Simulation summary

* SiCl(CH3)2/Ni(111): rev-vdW-DF2 shortest bond from adsorbate Si to surface Ni 2.20 Å, shortest bond from adsorbate Cl to surface Ni 2.34 Å, C-Si bond length within the adsorbate 1.88 Å, Si-Cl bond length within the adsorbate 2.23 Å